DFT results

PbNd2C (space group P63/mmc)
functional: DFT-r2SCAN
remark: 4f moments left out
net magnetic moment: 0.0 μB per atom

BaNa2TeCl2 (space group P-3m1)
functional: vdW-DF-cx
net magnetic moment: 0.0 μB per atom

tantalum digermanide (space group P6222)
functional: DFT-r2SCAN
net magnetic moment: 0.0 μB per atom

KSi2P3 (space group C2/c)
functional: r2SCAN+rVV10
net magnetic moment: 0.0 μB per atom

Sn2Rh4YCa (space group P4/mmm)
functional: DFT-r2SCAN
net magnetic moment: 0.1 μB per atom

CsP2 (space group P21/m)
functional: DFT-PBEsol
net magnetic moment: 0.0 μB per atom

cubic barium titanate
functional: DFT-HSE06
net magnetic moment: 0.0 μB per atom

WNb2BaSe6 (space group P-6)
functional: DFT-r2SCAN
net magnetic moment: 0.0 μB per atom